At the PET-OMAD-S (machine-learned potential) level, TiSi₂O₆ in C2, no. 5 (biaxial ε∥ = -1%, (100) plane) shows a volume per atom of 15 Å³/atom. At the GFN1-xTB (tight binding) level, InGaAlP₃ in C222₁, no. 20 shows a volume per atom of 23 Å³/atom. According to PBE, Tl₃Cl₂I in P6̄m2, no. 187 has a volume per atom of 38 Å³/atom. At the LDA level, LaY in P6̄m2, no. 187 (at 4 GPa) shows a volume per atom of 29 Å³/atom. At the Stillinger-Weber (force field) level, CdHg₅S₆ in Pm, no. 6 (biaxial ε∥ = -2.25%, (001) plane) shows a volume per atom of 24 Å³/atom. At the PBE+D3(BJ) level, HfZrSnS₆ in P3m1, no. 156 (biaxial ε∥ = +2.25%, (0001) plane) shows a volume per atom of 23 Å³/atom. According to LDA, LaAlSi in I4₁md, no. 109 (biaxial ε∥ = -1.2%, (001) plane) has a volume per atom of 21 Å³/atom. At the PBE level, TiZrGe2O8 in I-4m2 shows a volume per atom of 12 Å³/atom.